Formula; Symmetry; System; Method; Result; measured
YGaB2O6; R-3; -; HSE; "density 4.528 g/cm³; mean distance to the nearest neighbour 1.528 Å; lattice constant a 4.754 Å; lattice constant c 15.53 Å; mean distance from the Ga site to its 6 nearest neighbours 1.991 Å"; -
B2 AgSc; Pm-3m; +1% biaxial strain in the (001) plane; GGA-PBEsol; "density 6.520 g/cm³; mean distance to the nearest neighbour 2.935 Å; shortest distance from Ag to its first shell of neighbours 2.935 Å; longest distance from Ag to its first shell of neighbours 2.935 Å; strain normal to the (001) plane -1.433 %"; -
cubic SnTiO3; -; initial space group: Pm-3m; GGA-PBEsol; "density 5.998 g/cm³; mean distance to the nearest neighbour 2.113 Å; lattice constant a 3.902 Å; shortest distance from Sn to another atom 2.759 Å"; -
ZnAl2GeO6; P-3m1; -; rev-vdW-DF2; "density 4.441 g/cm³; mean distance to the nearest neighbour 1.848 Å; lattice constant a 2.996 Å; lattice constant c 13.85 Å; mean distance from the Al site to its 4 nearest neighbours 1.795 Å"; -
hafnium silicate; P-4m2; -; r²SCAN; "density 7.417 g/cm³; mean distance to the nearest neighbour 1.859 Å; lattice constant a 3.295 Å; lattice constant c 5.581 Å; mean distance from the Si site to its 4 nearest neighbours 1.794 Å"; HfSiO4 (tetragonal, I41/amd): density = 7 g/cm³ (298 K)
Cu2In3Au2; C2/m; -; r²SCAN; "density 11.13 g/cm³; mean distance to the nearest neighbour 2.694 Å; lattice constant a 12.82 Å; lattice constant b 3.043 Å; lattice constant c 6.616 Å; β of the conventional cell 90.60 °"; -
Ir4Pt3; Imm2; -; GGA-PBEsol; "density 22.19 g/cm³; mean distance to the nearest neighbour 2.700 Å; lattice constant a 2.737 Å; lattice constant b 3.856 Å; lattice constant c 19.20 Å; mean distance from the Ir site to its 12 nearest neighbours 2.728 Å"; -
TaNbS4; Pc; -; r²SCAN+D3(BJ); "density 5.732 g/cm³; mean distance to the nearest neighbour 2.457 Å"; -